Simulation summary

beta′-MoO3, temperature: 300 by r2SCAN meta-GGA -> c-axis phonon thermal conductivity κph at T = 300 K (Boltzmann transport equation, r²SCAN meta-GGA) 4.88 W m⁻¹ K⁻¹
ZnGaGeN3 in C2221, No. 20, temperature: 300 by r2SCAN meta-GGA -> c-axis phonon thermal conductivity κph at T = 300 K (Boltzmann transport equation, r²SCAN meta-GGA) 78.05 W m⁻¹ K⁻¹
β-TeO3, temperature: 300, grain: 20 by r2SCAN meta-GGA -> c-axis phonon thermal conductivity κph at T = 300 K (Boltzmann transport equation, r²SCAN meta-GGA) 78.72 W m⁻¹ K⁻¹
OsW2Te4 in P-1, No. 2, temperature: 300 by r2SCAN+rVV10 -> c-axis phonon thermal conductivity κph at T = 300 K (Boltzmann transport equation, r²SCAN meta-GGA) 6.40 W m⁻¹ K⁻¹